DFT results

Formula  Case  Theory  Remark  Result
polar orthorhombic (Pca21) ZrO2 with Y on 6.25% of the cation sites and compensating vacancies on 1.56% of the O sites, with the dopants filling adjacent cation planes in turn, normal to the polar phase's b axis  stress-free, Zr30Y2O63 cell, single domain, axis 1 the long one and 3 along the polarization as counted from fluorite  r²SCAN  not checked against measurements  piezoelectric coefficient d33 -2.1 pm/V; piezoelectric coefficient d31 -3.1 pm/V; piezoelectric coefficient d32 -3.4 pm/V; piezoelectric coefficient d15 -3.7 pm/V; piezoelectric coefficient d24 8.8 pm/V; d33,f with in-plane substrate clamping, along c -4.06 pm/V
Sr and Hf co-doped wurtzite GaN (25% and 25% of cation sites, respectively)  zero external stress, random alloy modelled by one Ga₂₄Sr₁₂Hf₁₂N₄₈ SQS, no domain walls  GGA-PBEsol  the same calculation in r2SCAN+rVV10 missed its lab check; uncertain, as one strain is very soft  piezoelectric coefficient d33 19.9 pm/V; piezoelectric coefficient d31 -7.7 pm/V; piezoelectric coefficient d15 -5.4 pm/V
Ga and Y co-doped wurtzite AlN (12.5% and 12.5% of cation sites, respectively)  zero external stress, random alloy modelled by one Al₃₆Ga₆Y₆N₄₈ SQS, no domain walls  LDA  the same calculation in r2SCAN+rVV10 missed its lab check  piezoelectric coefficient d33 9.5 pm/V; piezoelectric coefficient d31 -4.1 pm/V; piezoelectric coefficient d15 -4.7 pm/V; d33,f with in-plane substrate clamping, along c 6.05 pm/V
HfO₂ (polar orthorhombic, Pca2_1) co-doped with La on 6.25% and Ce on 3.12% of cation sites, with charge-compensating vacancies on 1.56% of the O sublattice  no applied stress, random alloy modelled by one Hf₂₉La₂CeO₆₃ SQS, single-domain, axis convention: 1 the longest axis, 3 parallel to P on the fluorite-referenced branch  LDA  not checked against measurements  piezoelectric coefficient d33 -3.1 pm/V; piezoelectric coefficient d31 -0.6 pm/V; piezoelectric coefficient d32 -2.0 pm/V; piezoelectric coefficient d15 -1.2 pm/V; piezoelectric coefficient d24 8.0 pm/V; d33,f with in-plane substrate clamping, along c -4.00 pm/V
wurtzite-structure Ga₀.₇₅Sc₀.₂₅N with 16.7% of its cation sites occupied by Lu  zero external stress, random alloy modelled by one Ga₂₈Sc₁₂Lu₈N₄₈ SQS, no domain walls  r2SCAN+rVV10  this method missed its lab check  piezoelectric coefficient d33 24.8 pm/V; piezoelectric coefficient d31 -9.3 pm/V; piezoelectric coefficient d15 -3.2 pm/V; d33,f with in-plane substrate clamping, along c 12.34 pm/V
Ca/O co-substituted wurtzite Al₀.₆₇Sc₀.₃₃N (2.08% of cation sites Ca, 2.08% of anion sites O)  zero external stress, random alloy modelled by one Al₃₁Sc₁₆CaN₄₇O SQS, no domain walls  LDA  the same calculation in r2SCAN+rVV10 missed its lab check  piezoelectric coefficient d33 40.2 pm/V; piezoelectric coefficient d31 -14.1 pm/V; piezoelectric coefficient d15 -2.6 pm/V; d33,f with in-plane substrate clamping, along c 17.49 pm/V
wurtzite Zn₀.₆₇Mg₀.₃₃O with 6.25% uncompensated vacancies on the oxygen sublattice  zero external stress, random alloy modelled by one Zn₃₂Mg₁₆O₄₅ SQS, no domain walls  GGA-PBEsol  the same calculation in r2SCAN+rVV10 missed its lab check  piezoelectric coefficient d33 14.4 pm/V; piezoelectric coefficient d31 -6.3 pm/V; piezoelectric coefficient d15 -8.5 pm/V; d33,f with in-plane substrate clamping, along c 7.74 pm/V
magnesium-doped HfO₂ in the polar Pca2_1 phase, Mg on 3.12% of cation sites with compensating V_O on 1.56% of O sites  no applied stress, random alloy modelled by one Hf₃₁MgO₆₃ SQS, single-domain, axis convention: 1 the longest axis, 3 parallel to P on the fluorite-referenced branch  r²SCAN  not checked against measurements  piezoelectric coefficient d33 -1.3 pm/V; piezoelectric coefficient d31 -3.6 pm/V; piezoelectric coefficient d32 -1.9 pm/V; piezoelectric coefficient d15 -3.5 pm/V; piezoelectric coefficient d24 6.6 pm/V; d33,f with in-plane substrate clamping, along c -2.87 pm/V